Compound	Case	Theory	Remark	Baseline mean ICOHP per surviving Si–C back bond, prior to modification, surface Si that goes on to bond 1 added Br [eV]	Average Si-C back-bond ICOHP after surface modification (unbroken bonds, surface Si with 1 added Br) [eV]
4H-SiC(000-1), with one H on each top C atom, after replacing 12.2 H per nm² by Br	0.98 nm² cell	r2SCAN+rVV10	a rebuilt layer, which a real surface needn't reach; from a provisional projection; on the hexagonally stacked one of this polytype's two terraces	-7.27	-6.97